Simulation summary

At the TASK level, ZrTiPd (P4/nmm, No. 129) shows an average DOS within approximately ±0.4 eV of the Fermi level of 0.686 states/eV per atom.

According to r2SCAN, a neutral O interstitial in Sc2MnPt9 (P4/mmm) (24-atom cell) has an average DOS within approximately ±0.4 eV of the Fermi level of 0.615 states/eV per atom, a spin polarization near the Fermi level of 7.64 %, a total spin magnetic moment of the cell of 9.376 μ_B and a maximum spin magnetic moment on a single atom of 4.055 μ_B.

At the OFR2 level, nitrogen on the oxygen site (site 1 of 2) in paramelaconite (Cu4O3) (16.7% N-doped) shows an average DOS within approximately ±0.4 eV of the Fermi level of 0.398 states/eV per atom, a total spin magnetic moment of the cell of 0.000 μ_B and a maximum spin magnetic moment on a single atom of 0.000 μ_B.

According to TM, neutral antisite magnesium on the iridium sublattice (site 2 of 2) in ordered Mg1.5Zn0.5IrSi (P3m1, No. 156) (cell size N_atoms = 32) has an average DOS within approximately ±0.4 eV of the Fermi level of 0.206 states/eV per atom.

At the TM level, Mg2La3Ga9 (C2/m) shows an average DOS within approximately ±0.4 eV of the Fermi level of 0.374 states/eV per atom.

According to MVS, tetragonal Pt3Al (P4/mbm, No. 127) has an average DOS within approximately ±0.4 eV of the Fermi level of 0.502 states/eV per atom.

At the HSE06 level, neutral antisite silicon on the tellurium sublattice in TaSiTe (P4/nmm, No. 129) (cell size N_atoms = 24) shows an average DOS within approximately ±0.4 eV of the Fermi level of 0.355 states/eV per atom.

According to HSE06, Ag substituting for Cu in Pt7Cu (Fm-3m) (1 in 4) has an average DOS within approximately ±0.4 eV of the Fermi level of 0.857 states/eV per atom.